Q: What does r²SCAN+rVV10 give for the (11-20) surface of AlGeP in P3m1?
A: The valence band maximum below the vacuum level is 5.25 eV.

Q: What does DFT-r2SCAN give for the (001) surface of PbZrO₃ in Pbam, no. 55?
A: The valence band maximum below the vacuum level is 5.28 eV.

Q: What does r²SCAN+rVV10 give for the (001) surface of Rb2Zn3S4 in Ibam?
A: The valence band maximum below the vacuum level is 2.74 eV.

Task: estimate the r²SCAN+rVV10 result for the (100) surface of Ag2HgSiTe2S2 in C2.
Answer: valence band maximum below the vacuum level 4.99 eV

Q: What does DFT-r2SCAN give for the (001) surface of Ca₂CdO₃ in Cmcm, no. 63?
A: The valence band maximum below the vacuum level is 4.58 eV.

Task: estimate the DFT-r2SCAN result for the (100) surface of CaAlSiO₄F in C2/c, no. 15.
Answer: valence band maximum below the vacuum level 6.83 eV

Q: What does DFT-r2SCAN give for the (100) surface of HfGeO₄ in I4₁/amd, no. 141?
A: The valence band maximum below the vacuum level is 7.55 eV.

Task: estimate the DFT-r2SCAN result for the (110) surface of La₃InO₆ in Cmc2₁, no. 36.
Answer: valence band maximum below the vacuum level 5.15 eV

Task: estimate the DFT-r2SCAN result for the (102) surface of MgIn₂GeN₄ in I-42m, no. 121.
Answer: valence band maximum below the vacuum level 5.05 eV

Task: estimate the DFT-r2SCAN result for the (001) surface of AgHg₂GaS₄ in I-42m, no. 121.
Answer: valence band maximum below the vacuum level 5.69 eV

Q: What does r²SCAN+rVV10 give for the (100) surface of PdN6O14 in P21/c?
A: The valence band maximum below the vacuum level is 5.82 eV.

Q: What does r²SCAN+rVV10 give for the (1-20) surface of Au₃Ga(NO₂)₄(NO₃)₁₆ in P-1, no. 2?
A: The valence band maximum below the vacuum level is 8.01 eV.